First-principles data

## vacant Si site near the boundary between Si4O5N2 and a Si(001) substrate, 3.4 Å into the Si from interface 1, at a site bonded to 4 Si
HISS results
remark: one site in one model; one charge is only metastable; a nearby site is lower; a lower state of another sort isn't counted; the same calculation in HSE06 missed its lab check
+2/+1 trap level above the silicon valence band edge: -0.06 eV

## N vacancy with added O near the Si3N4/Si(001) interface, 0.3 Å from interface 1 on the amorphous Si3N4 side
TASK results
remark: one site in one model; one charge is only metastable; the defect moves or rebonds away from this site; includes a wider rearrangement of the stack; the same calculation in HSE06 missed its lab check
0/-1 trap level above the silicon valence band edge: 2.09 eV

## V_O near the HfSiO4/Si(001) interface, within the amorphous HfSiO4 layer, 5.6 Å from its boundary with the upper (001) face of Si (interface 1), 1 Hf and 1 Si in the site's first coordination shell
TASK results
remark: one site in one model; one charge is only metastable; not converged with the cell's size; a lower structure may be missing; the same calculation in HSE06 missed its lab check
+2/+1 trap level above the silicon valence band edge: -0.19 eV
+2/0 trap level above the silicon valence band edge: -0.39 eV

## W on Si's site near the interface of SiO2 on Si(001) (model 3), layer: amorphous SiO2, distance from interface 2: 1.4 Å, bonded atoms: 4 O
TASK results
remark: one site in one model; one charge is only metastable; not converged with the cell's size; the same calculation in HSE06 missed its lab check
+2/+1 trap level above the silicon valence band edge: -0.69 eV